DFT results

Compound & System & Functional & Remark & Result \\
\hline
a-Ta$_2$O$_5$ (4.7 OH/nm²) & reaction Hf(OiPr)4 → Hf(OiPr)3* + OiPr* (Hf(OiPr)4 = tetraisopropoxohafnium), 1.27 nm² cell, gas at 10 Pa & transition-state theory on r²SCAN+rVV10 & this method missed its lab check on sticking probabilities; crowded by its periodic images; one patch of a glass that a learned potential made; the adsorbed molecule has a nearly broken bond; the product can fall back, so it assumes a further step that takes 1 s; the saddle may be that of another motion; the slab has a lower form; with estimated vibrations & log₁₀ of the net reaction rate per surface site (s⁻¹) at 150 °C, side reactions ignored 2.8; log₁₀ of the net reaction rate per surface site (s⁻¹) at 250 °C, side reactions ignored 3.9; log₁₀ of the net reaction rate per surface site (s⁻¹) at 350 °C, side reactions ignored 3.7; log₁₀ of the net reaction rate per surface site (s⁻¹) at 450 °C, side reactions ignored 2.8 \\
3C-SiC & Ca at the Si position (Ca$_{Si}$), charge +1, 3 unpaired electrons, no free-carrier scattering, 1e20 defects/cm³ & r²SCAN + T-matrix and Boltzmann transport & this method missed its lab check on dopants that give free carriers; leaves out scattering by the defect's spin or reorientation; may not be converged in the phonon mesh & lattice thermal conductivity κ$_L$ at 300 K in the mass-only approximation for defect scattering 425 W m-1 K-1 \\
S substituting for Ti at the (011) twin boundary in C54 TiSi2 & 0.88 solute atoms per nm², with a the shortest axis and c the longest & LAK + Landauer transport & the same calculation in r2SCAN missed its lab check on pure metals' clean boundaries; may not be converged & impurity-induced excess boundary resistance (resistance × area) 0.331 fΩ m²; areal resistance 1.14 fΩ m²; average probability of electron reflection 41.3 %; Landauer conductance per unit area 0.3611 ×10¹⁵ S/m² \\
InP:Mg (F-43m, N_Mg = 6.1×10²⁰ cm⁻³, 3.12% of In sites) & periodic array of neutral dopants, at the undoped r2SCAN+rVV10 lattice, no spin-orbit coupling & HSE06 on r²SCAN geometries & not checked against measurements & hole–dopant scattering potential (rms matrix element × cell volume) for states 0.53 Å⁻¹ apart and 0.23 eV from the band edge 18 eV Å³ \\